According to PBEsol, In4Al2P5Sb in Pm (-1.5% uniaxial strain along [001]) has an average volume per atom of 24.7 Å3/atom. At the PET-OMat-S (machine-learned potential) level, FeCoPtNi in Pmmm (-2% biaxial strain in the (001) plane) shows an average volume per atom of 12.1 Å3/atom.